At the r²SCAN level, one Cl atom captured by the Ir monovacancy in iridium oxide IrO2 (space group P42/mnm, no. 136) (Cl next to 4 O) shows an energy quantum of the softest of the three localised chlorine vibrations with the host held fixed of 31 meV, a second-lowest of the three local vibrational mode energies of Cl (host atoms fixed) of 31 meV and a highest of the three localised-mode energies of chlorine (frozen host) of 38 meV.
At the r2SCAN+rVV10 level, the originally bare (1-102) face of alpha-Al2O3 with 1.6 oxygen atoms removed per square nanometer and 2 Br put in place of each (1.22 nm² cell) (remark: a rebuilt layer, which a real surface needn't reach) shows a mean Bader charge before modification of surface Al bonded to 1 Br of the added atoms of 2.58 e, a mean QTAIM (Bader) atomic charge of surface Al in the modified surface, 1 added Br attached of 2.55 e, a pre-modification average Al–O back-bond distance (bonds that remain unbroken) at surface Al sites that bind 1 added Br of 1.871 Å and a final mean length of surviving Al–O back bonds at surface Al coordinated by 1 added Br of 1.882 Å.